Calculated properties

a-HfO2 with a surface OH coverage of 6.7 per nm², reaction O-[C6H12BO2]* + Hf(NMe2)4 → O-Hf(NMe2)3* + [C6H12BO2]NMe2 (Hf(NMe2)4 = tetrakis(dimethylamido)hafnium) at a full inhibitor layer of pinacolborane (bound by HBpin + H* → BC6H12O2* + H2; 3.3 per nm²), simulation cell cross-section 1.19 nm² | rev-vdW-DF2//r²SCAN+rVV10 (remark: not checked against measurements; from a constrained structure, not a true saddle; one patch of a glass that a learned potential made) | transition-state energy (relative to the separated reactants) 6.32 eV | activation barrier (from the adsorbed state) 6.92 eV
clean TiN (100) facet, Mo(CO)6 adsorbed on a full inhibitor layer of hexafluoroacetylacetone (enol) (bound by Hhfac → C5HO2F6* + ½ H2; 2.8 per nm²), simulation cell cross-section 1.78 nm² | r²SCAN+rVV10 (remark: its electronic state is in doubt) | shortest distance from the molecule's O to an inhibitor's H 2.47 Å | height of the precursor's Mo above the undisturbed layer's top heavy atom 2.8 Å | net Bader charge of the adsorbed molecule 0.00 e